DFT results

amorphous phase of In-Ga-Zn-O with 1:3:6 cation stoichiometry, In atom (bonded to 5 O; 3.93 Å from the defect) at an O vacancy holding one H (charge +1; as H on metal; the missing O was bonded to 1 Ga and 2 Zn; nearest metals Ga at 1.8 Å, Zn at 1.9 Å, Zn at 2.3 Å, Zn at 2.6 Å and Ga at 3.3 Å) by HSE06 on r2SCAN geometries (remark: such values missed their lab check, which had only other elements; a learned potential made the glass) => ¹¹⁵In NMR quadrupolar coupling parameter C_Q 170 MHz
ZnGaInO4 in P2/m, V(O)-Sn(Ga) pair, with its cations ordered, on the O site with 2 Ga + 2 Zn neighbours at a mean 1.99 Å, net spin 0 μB at charge +3 and 1 μB at charge +2, in a metastable form at charge +3 by HSE06 + one-dimensional multiphonon theory (remark: one charge is never the lowest (negative U); the pair isn't bound at some charges; other routes probably dominate; the repulsion is overstated; such values missed their lab check badly, and real capture can be far faster) => direct MPE hole capture cross section at 300 K (initial charge +2) 2e-23 cm², direct MPE hole capture cross section at 450 K (initial charge +2) 1.4e-22 cm², Cp (300 K, direct multiphonon capture, defect charge q = +2 before capture) 1.6e-16 cm³/s, Ea of the hole-capture cross-section σp(T) around 300 K (initial charge state q = +2) 0.14 eV
P-substituted 4H-SiC (P63mc, 2.08% of Si atoms replaced, dopant density 1.0×10²¹ cm⁻³), periodic array of neutral dopants, site beside 4 C (quasi-cubic), at the undoped r2SCAN lattice, site symmetry 3m, no spin-orbit coupling by r²SCAN (remark: the same calculation in HSE06 missed its lab check; another form is close in energy, and other methods may prefer it) => theoretical doping-induced change in the separation of the host-like conduction and valence band edges -0.011 eV
freestanding HfO2 membrane with (100) faces and 6 cation layers, derived from the polar oIII polymorph (Pca2_1), polar axis c, 1×2 cell, bare, doped with 2 Al for Hf and 1 O vacancy per 51 Å² cell, dopants in the second cation layer by r2SCAN on r2SCAN+rVV10 geometries (remark: not checked against measurements; the doped film is only metastable) => E_sol (α-Al2O3 and m-HfO2 references) 0.736 eV per Al, vacuum-level step change ΔΔE_vac (doped minus undoped, dopant side minus opposite side) -0.08 eV
ScAl3 in Pm-3m, Al vacancy at an APB lying on the (111) plane, with a shift of 1/2[1-10] by PBEsol on rescaled r2SCAN geometries (VASP) (remark: not checked against measurements) => segregation energy at the site closest to the fault plane (negative = bound) 0.288 eV, minimum segregation energy among sites near the fault, negative if attractive -0.259 eV
Zr2Si in I4/mcm, (101) top surface, current along [11-1], single crystal with fully diffuse surfaces by r2SCAN + a Boltzmann size-effect model (remark: not checked against measurements; its bulk resistivity comes from a calculation that missed its lab check) => resistivity at 295 K for a film thickness of 5 nm 56.1 μΩ·cm, resistivity at 295 K for a film thickness of 10 nm 41.7 μΩ·cm, resistivity at 295 K for a film thickness of 20 nm 33.9 μΩ·cm
HCl-treated bixbyite Y2O3(111) (bare before treatment, 4.6 HCl/nm² adsorbed), 1.94 nm² cell by r2SCAN+rVV10 (remark: a rebuilt layer, which a real surface needn't reach) => mean Bader charge of added Cl bonded to 3 Y -0.79 e, mean length of the Cl-Y bonds formed by added Cl with Y coordination number 3 2.859 Å
dipolar dissociation (DD) channel e⁻ + RhCl2Br → Cl⁻ + [RhClBr]⁺ + e⁻ (gas phase) by PBE0-D3(BJ)//ωB97X-D3(BJ) (remark: not checked against measurements; a ground state's spin is unsure) => thermochemical threshold at 0 K 8.37 eV
interstitial H in a Ti3AlC(001)/m-HfO2(001)/Ti3AlC(001) stack, 4.1 Å inside the electrode from interface 1, 7.5×10¹³ per cm² by r²SCAN (remark: one site in one model; only its sign was checked against measurements) => electron Schottky barrier shift (positive if the effective work function rises) 0.00 eV
gaseous SH(NMe2), name: (dimethylamido)hydridosulfur by ωB97X-D3(BJ) => vibrational zero-point energy 2.517 eV
ligand redistribution Sn(CH3)4(g) + AlH3(g) → SnH(CH3)3(g) + AlH2(CH3)(g) by ωB97M-V//ωB97X-D3(BJ) (remark: not checked against measurements) => enthalpic barrier at 298 K from infinitely separated reactants along the singlet reaction path 22.4 kJ/mol
N(CH3)3 transfer from adsorbed AlH2(N(CH3)3) to the W(110) surface (leaving adsorbed AlH2) by harmonic transition-state theory on rev-vdW-DF2 (remark: this method missed its lab check on barriers) => log10 k_fwd (s⁻¹) at 200 °C 2.0, log10 k_fwd (s⁻¹) at 300 °C 4.0, log10 k_fwd (s⁻¹) at 400 °C 5.5, lg(k_rev/s⁻¹) at 300 °C, site-normalised, unit coverages 7.3
the gas-phase dissociation PbF3 → PbF2 + F by PBE0-D3(BJ)//ωB97X-D3(BJ) (remark: not checked against measurements) => bond dissociation energy (BDE) at 0 K 1.47 eV
Cl-substituted bixbyite In2O3(111) (initially bare, 6.8 O nm⁻² replaced, 2 Cl for each), 1.78 nm² cell by r2SCAN+rVV10 (remark: a rebuilt layer, which a real surface needn't reach) => pre-modification mean Bader charge of surface In that becomes bonded to 3 added Cl 1.92 e, q_In from Bader analysis, averaged over surface In with 3 bonded added Cl, after modification 1.86 e, initial mean bond distance to back-bonded O neighbors, intact bonds, for surface In that takes up 3 added Cl 2.219 Å, final mean length of surviving In–O back bonds at surface In coordinated by 3 added Cl 2.150 Å
amorphous In-Ga-Zn oxide (In:Ga:Zn = 2:1:2), O atom (bonded to 4 In; 3.66 Å from the defect) at an O vacancy (charge 0; the missing O was bonded to 2 In, 1 Ga and 1 Zn; nearest metals Zn at 1.5 Å, In at 1.9 Å, Ga at 2.5 Å, In at 2.6 Å and Zn at 3.1 Å) by r²SCAN (remark: such values missed their lab check; a learned potential made the glass) => ¹⁷O QCC (C_Q) 1.79 MHz, quadrupolar asymmetry 0.41
diamond cubic Si, C(i)-In(Si) pair, charge 0, spin 1/2, about Cs symmetry, nucleus: Si with 4 Si at 2.32 to 2.36 Å, 3.36 Å from the atom with the most spin, mean of 2 alike by HSE (remark: sensitive to the k-mesh) => atomic spin population (Voronoi partitioning) 0.043 electrons, s contribution to the site's PAW-sphere spin magnetisation 0.005 electrons, p-projected spin magnetization within the atom's PAW sphere 0.018 electrons, Nd↑ − Nd↓ in the atom's PAW sphere 0.001 electrons
CuAu-I AlGaAs2, Se(As), an ordered alloy by r2SCAN with HSE06 band edges + a hydrogenic model with r2SCAN's band mass (remark: this method missed its lab check) => (0/+) donor level above the valence band 1.83 eV, (0/+) donor level below the conduction band 0.02 eV
C in Fd-3m, Pd on C's site, charge +2, no free-carrier scattering, 1e20 defects/cm³ by r2SCAN + T-matrix and Boltzmann transport (remark: this method missed its lab check on dopants that give free carriers) => phonon thermal conductivity at 300 K with mean free paths limited to 20 nm by boundary scattering 63.4 W/(m·K), phonon thermal conductivity at 300 K with mean free paths limited to 100 nm by boundary scattering 176 W/(m·K), phonon thermal conductivity at 300 K with mean free paths limited to 1000 nm by boundary scattering 345 W/(m·K)
H-covered Si0.25Ge0.75(001) 2×1 surface, epitaxially strained by −3.0% to match Si, reaction H* + H* → H2(g) (recombinative desorption) at the two atoms of one dimer (Si-H and Si-H), 2.36 nm² cell by rev-vdW-DF2//r2SCAN+rVV10 (remark: not checked against measurements; one random arrangement of the alloy) => E_rxn to fully separated products 1.83 eV, ΔE_rxn (adsorbed products, before desorption) 1.77 eV, desorption energy of the volatile product 0.06 eV
elementary step CH3C(CH)NC(CH3)(O)NC(CH2)CH2* + * → CH3C(CH)NC(CH3)O* + CH2C(CH2)N* on Cu(111) by rev-vdW-DF2 (remark: this method missed its lab check) => forward barrier Ea,fwd, referenced to the adsorbed reactant 0.34 eV
amorphous phase of In-Ga-Zn-O with 2:3:1 cation stoichiometry, O atom (bonded to 2 Ga and 1 Zn; 1.96 Å from the defect) at an O vacancy holding one H (charge +1; as H on metal; the missing O was bonded to 1 In, 2 Ga and 1 Zn; nearest metals Ga at 2.0 Å, Ga at 2.2 Å, Zn at 2.2 Å, In at 2.6 Å and Ga at 2.9 Å) by r²SCAN (remark: not checked against measurements; a learned potential made the glass; includes a lasting rearrangement of the glass; without the cell's charged background, about 0.2 eV higher per unit of positive charge; with the core hole its sign may differ) => initial-state O 1s core-level shift (CLS) from the mean O binding energy in the defect-free film 0.75 eV, initial-state chemical shift of the O 1s XPS binding energy from the same atom's defect-free value 0.97 eV
gaseous C6H6, name: benzene by B2GP-PLYP-D3(BJ)//ωB97X-D3(BJ) => VIE 9.35 eV, adiabatic ionisation energy 9.14 eV
ruthenium (0001) (clean starting surface, added chlorine coverage 7.9 nm⁻²), recoil ejection of Cl from the surface, kick along the outward normal to the Cl atom, which has 3 Cl-Ru bonds to the surface and is outermost, 0.76 nm² cell at 0 K by r2SCAN molecular dynamics (remark: this method missed its lab check on differences between elements' cohesive energies; from the kinematics of one elastic head-on hit from behind, so not a sputtering threshold) => lowest helium ion kinetic energy that can impart the threshold recoil 9.15 eV, lowest neon ion kinetic energy that can impart the threshold recoil 3.61 eV, lowest argon ion kinetic energy that can impart the threshold recoil 3.35 eV, lowest krypton ion kinetic energy that can impart the threshold recoil 3.99 eV, lowest xenon ion kinetic energy that can impart the threshold recoil 4.98 eV, threshold incident electron energy Eth for knock-on ejection 51.3 keV
amorphous SiO2 with 4.1×10¹⁴ OH/cm², reaction [C11H19O2]* + RuO4 → [C11H19O2]O2RuO2* at a full inhibitor layer of 2,2,6,6-tetramethyl-3,5-heptanedione (enol) (bound by Hthd + OH* → C11H19O2* + H2O; 1.4 per nm²), 1.45 nm² cell by rev-vdW-DF2//r2SCAN+rVV10 (remark: not checked against measurements; one patch of a glass that a learned potential made; the reference layer relaxed to a lower form; the slab has a lower form) => ΔE‡ relative to the separated reactants 0.22 eV, activation energy from the adsorbed state 0.56 eV, ΔE, separated reactants → adsorbed products -0.87 eV
step in which adsorbed CH3C(CH2)CH3 and adsorbed O react to give adsorbed CH3C(CH2)CH2 and adsorbed OH on Mo(110) by rev-vdW-DF2 (remark: not checked against measurements) => ΔE_rxn (species adsorbed separately) 0.22 eV
gas-phase abstraction Ni(acac)2 + Cl → Ni(CH3C(O)CHC(CH2)O)(acac) + HCl, acac: acetylacetonate by ωB97M-V//ωB97X-D3(BJ) (remark: this method missed its lab check on transition metals' reaction enthalpies; a ground state's spin is unsure) => enthalpy of reaction at 298 K -37.3 kJ/mol, ΔG_rxn (100 °C, 1 bar) -45.5 kJ/mol, ΔG_rxn (200 °C, 1 bar) -48.1 kJ/mol, ΔG_rxn (300 °C, 1 bar) -50.7 kJ/mol, ΔG_rxn (400 °C, 1 bar) -53.5 kJ/mol
Mo2N in I4_1/amd, tungsten diffusion via vacancies, on Mo's site, paired with a vacancy of Mo, rich limits set by the pure elements or spontaneous vacancies, ignoring other compounds by PBEsol on r2SCAN geometries (remark: the same calculation in r2SCAN missed its lab check; the host's order may not be its lowest; the perfect host can distort, which makes this less sure; may not be converged with the cell's size; a lower path may be missing; diffusion in real samples may be far faster) => Mo-rich activation energy for diffusion via equilibrium vacancies 3.30 eV, N-rich activation energy for diffusion via equilibrium vacancies 3.00 eV
oxidative reaction of the HO2⁻ ion with the Ge–Ge linkage of GeH2(OH)–GeH3 (a molecular model of germanium) in aqueous medium, 3 further explicit waters, etchant at 1 mol/L, one-step oxidation by ωB97M-V/C-PCM//B3LYP-D4 (remark: this method missed its lab check; ωB97M-V's barriers for Ge and SiGe are far above those from measured etch rates) => largest free energy barrier at 25 °C measured from the reactants or any preceding minimum 69.1 kJ/mol, log10 of the pseudo-first-order Eyring rate constant per bond in s⁻¹ at 25 °C and 1 mol/L etchant 0.7
wurtzite GaN in P6_3mc, Ni(Ga), charge 0, spin 3/2, about C3v symmetry, nucleus: N with 4 Ga at 1.95 to 1.96 Å, 4.9 Å from the atom with the most spin, mean of 6 alike by DD-PBE0 on HSE06 geometries => ¹⁴N isotropic hyperfine coupling constant 0.67 MHz, b(¹⁴N) in A∥ = a + 2b 0.25 MHz, ¹⁴N nuclear quadrupole coupling constant -0.06 MHz, atomic spin population (Voronoi partitioning) 0.011 electrons
polar orthorhombic (Pca21) Hf0.5Zr0.5O2 with Tb on 12.5% of the cation sites and compensating vacancies on 3.12% of the O sites, stress-free, one quasi-random Hf14Zr14Tb4O62 cell by r²SCAN (remark: not checked against measurements) => arithmetic mean of the Voigt and Reuss bulk moduli 200 GPa, Hill average of the shear modulus, μH 88 GPa
amorphous Si3N4 with 4.3 NH2 and 4.3 NH per nm², reaction N-H* + Ru(EtCp)2 → N-Ru(EtCp)* + EtCpH (Ru(EtCp)2 = bis(ethylcyclopentadienyl)ruthenium) at a full inhibitor layer of dichlorodimethylsilane (bound by SiMe2Cl2 + H* → SiC2H6Cl* + HCl; 2.6 per nm²), 1.16 nm² cell by HSE06-D3(BJ)//r2SCAN+rVV10 (remark: not checked against measurements; a higher saddle may lie on the way; an unconfirmed saddle; its edge-sharing tetrahedra may be unusually reactive; one patch of a glass that a learned potential made; the slab has a lower form) => ΔE‡ relative to the separated reactants 3.53 eV, activation energy from the adsorbed state 4.41 eV, change in transition-state energy on inhibition, inhibited minus uninhibited, most favourable site on each surface 1.85 eV
ZrO2 (polar orthorhombic, No. 29) doped with Sc on 6.25% of cation sites and F on 3.12% of anion sites, stress-free, one quasi-random Zr30Sc2O62F2 cell, uniform polarization reversal with oxygen crossing the cation planes, through Pbcm by r²SCAN (remark: not checked against measurements) => energy barrier to polarisation reversal, ΔEb 134.9 meV per formula unit, ΔE(reversed − initial), same dopant site occupancy 0.0 meV per formula unit, half the switched polarization along c 66.0 μC/cm²